Simulation summary

## zinc oxide, Cu(Zn)–v(Zn) complex, charge -1, spin 1, about Cs symmetry, nucleus: Zn with 4 O at 1.95 to 2.03 Å, 3.22 Å from the atom with the most spin, mean of 2 alike
r²SCAN on HSE06 geometries results
remark: the isotropic part lacks core polarization
a_iso(⁶⁷Zn): -3.51 MHz
⁶⁷Zn dipolar hyperfine coupling T (A∥ = a_iso + 2T): -0.59 MHz

## IGZO (space group P2/m), Au(Ga) defect, Ga and Zn ordered in rows, charge +1, spin 1/2, about Cs symmetry, nucleus: Zn with 4 O at 1.95 to 2.00 Å, 2.0 Å from the atom with the most spin, mean of 2 alike
PBEsol on HSE06 geometries results
remark: the isotropic part lacks core polarization
a_iso(⁶⁷Zn): -9.10 MHz
⁶⁷Zn dipolar hyperfine coupling T (A∥ = a_iso + 2T): 2.72 MHz